DFT results

hybrid DFT (HSE06) gives popovite (Cu5O2(AsO4)2) a bulk modulus calculated with the HSE06 hybrid functional of 82 GPa, a G_HSE06 of 44 GPa and a Young's modulus E from the HSE06 hybrid functional of 111 GPa.

hybrid DFT (HSE06) gives orthorhombic SrO3 (space group Aea2) a bulk modulus calculated with the HSE06 hybrid functional of 64 GPa, a G_HSE06 of 19 GPa and a Young's modulus E from the HSE06 hybrid functional of 52 GPa.